Simulation summary

With WC, we obtain for Ag3InSb2 [I4/mmm] (remark: doubtful) a density of states within about 0.2 eV of the Fermi level of 0.381 states/eV per atom.
Calculations on tetragonal GaAl4N5 [I4/m] with PBEsol yield a volume of 8.5 Å³/atom.